DFT results

We ran DFT-LDA on Pd2NiAu(10-10) in R-3m (film thickness 6.4 Å) and found that its average DOS within approximately ±0.2 eV of the Fermi level is 1.514 states/eV per atom, its electron spin polarization in an energy window around EF is -64.62 % and its max. atomic spin moment ms is 0.917 μB.

We ran HSE on Zn substituting for Ti (3-fold site) in Ti8C5 in R-3m (1 in 16) and found that its average DOS within approximately ±0.4 eV of the Fermi level is 0.343 states/eV per atom.

When Mn3Pt2Ni5(110) in Pmmm (film thickness 6.3 Å) is calculated with GGA-PBEsol, the average DOS within approximately ±0.2 eV of the Fermi level is 1.334 states/eV per atom, the electron spin polarization in an energy window around EF is -8.93 % and the max. atomic spin moment ms is 3.685 μB.

We ran r²SCAN on Co at the Ni position (site 4 of 5) in WNi12Zn3 in P4/mmm (Co doping level: 4.17%) and found that its average DOS within approximately ±0.4 eV of the Fermi level is 0.710 states/eV per atom, its electron spin polarization in an energy window around EF is -48.10 %, its total spin moment per cell is 7.105 μB and its max. atomic spin moment ms is 1.093 μB.

When Mn3Co in I4/mmm is calculated with GGA-PBEsol (remark: doubtful), the wavenumber of the lowest-lying optical phonon at the Brillouin zone centre (negative if imaginary) is 178.2 1/cm.

When Hf at the Ti position in TiNbAlC in P-3m1 (on 1 of 8 sublattice sites) is calculated with r²SCAN, the a-axis lattice constant is 3.092 Å, the cell parameter along the c axis is 13.90 Å, the avg. dopant–NN distance (3 neighbors) is 2.208 Å and the volumetric strain based on volume per atom is 1.175 %.

When Pb at the Cu position in Ba3Cu2Fe2O5Se2 in Fmmm (on 1 of 4 sublattice sites) is calculated with r²SCAN+rVV10 (remark: not the ground state), the average DOS within approximately ±0.4 eV of the Fermi level is 0.176 states/eV per atom, the electron spin polarization in an energy window around EF is -77.98 %, the total spin moment per cell is 18.88 μB and the max. atomic spin moment ms is 3.777 μB.

We ran DFT-LDA on NbRuNiAl(110) in F-43m (film thickness 8.6 Å) and found that its work function Φ is 4.63 eV.

We ran r²SCAN on In3AlP4(11-20) in R-3m (film thickness 7.6 Å) and found that its work function Φ is 5.15 eV.

We ran r²SCAN+rVV10 on Ge3Si2C(11-20) in P3m1 (film thickness 5.5 Å) (remark: doubtful: it includes the strain energy of another functional's geometry) and found that its surface energy per unit area is 0.77 J/m².

We ran r²SCAN+D3(BJ) on the (100) surface of stannite Ag2CdGeSe4 in I-42m (14.7 Å film) (remark: doubtful: it includes the strain energy of another functional's geometry) and found that its surface energy per unit area is 0.68 J/m².

When Sr2Ga3 in Fdd2 is calculated with PET-OMat-S (machine-learned potential), the wavenumber of the lowest-lying optical phonon at the Brillouin zone centre (negative if imaginary) is 40.43 1/cm.

We ran r²SCAN on a neutral Se vacancy (site 6 of 8) in Ta2Sn3S2Se8 in P3m1 (45-atom supercell, referenced to the pure elements) (remark: doubtful: it includes the strain energy of another functional's geometry) and found that its formation enthalpy is 1.40 eV.

We ran GGA-PBEsol on Ag3CuIn3 in P63/mmc and found that its calculated band-gap energy is 0.00 eV.

When the (001) surface of Mg2BN2Br in C2/c (12.2 Å film) is calculated with HSE12s, the IP is 6.75 eV.

When P at the Sb position in CdSnAsSb in I212121 (P doping level: 12.5%) is calculated with HSE, the calculated energy gap between occupied and unoccupied states is 0.152 eV.

When W at the Ag position (site 2 of 2) in Ag3AsS4 in Pmn21 (on 1 of 12 sublattice sites) is calculated with HSE (remark: doubtful), the calculated widest gap in the density of states around EF is 0.931 eV.

We ran GFN1-xTB (tight binding) on Nb8Cu in Fmmm and found that its volume is 18.5 Å³/atom.

We ran DFT-LDA on PbGe2F6(010) in C2/m (film thickness 10.4 Å) and found that its electron affinity χ is 2.74 eV.

When Mn substituting for Cu (site 4 of 5) in Pt6Cu5 in P1 (1 in 15) is calculated with r²SCAN, the a-axis lattice constant is 4.681 Å, the lattice parameter b is 6.014 Å, the cell parameter along the c axis is 6.024 Å, the avg. dopant–NN distance (12 neighbors) is 2.700 Å and the volumetric strain based on volume per atom is 0.619 %.

We ran r²SCAN on a neutral Ru-on-Al antisite defect (site 2 of 3) in Ru2CoNi2Al3 in R3m (supercell size: 32 atoms) and found that its average DOS within approximately ±0.4 eV of the Fermi level is 0.576 states/eV per atom, its electron spin polarization in an energy window around EF is -33.56 %, its total spin moment per cell is 15.62 μB and its max. atomic spin moment ms is 2.171 μB.

We ran HSE on Ta5W4Cu(110) in P4/mmm (film thickness 6.8 Å) (remark: doubtful: it includes the strain energy of another functional's geometry) and found that its surface energy per unit area is 3.07 J/m².

We ran r²SCAN on GdNi2Al5 in C2/m and found that its calculated band-gap energy is 0.00 eV.

We ran HSEsol on Ta3B2 in P4/mbm and found that its average DOS within approximately ±0.4 eV of the Fermi level is 0.223 states/eV per atom.